DFT results

Q: What does PBEsol give for Pt at the Al position in alpha-aluminium oxide (net charge +1 e)?
A: The d(Pt–O) for the 3 closest O atoms is 1.99 Å, the force constant k of the Pt–O stretch (3 nearest O atoms) is 16.3 eV/Å², the d(Pt–O) for the 4th–6th nearest O atoms is 2.00 Å and the k_stretch(Pt–O) for the 4th–6th nearest O is 15.1 eV/Å².

Q: What does r2SCAN give for Pt at the Mg position in rocksalt magnesium monoxide (net charge +2 e)?
A: The d(Pt–O) for the 6 closest O atoms is 2.04 Å and the force constant k of the Pt–O stretch (6 nearest O atoms) is 12.7 eV/Å².

Task: estimate the HSE06 result for Pt at the Sn position in tetragonal rutile tin(IV) oxide (electrically neutral).
Answer: d(Pt–O) for the 6 closest O atoms 2.01 Å and force constant k of the Pt–O stretch (6 nearest O atoms) 11.3 eV/Å²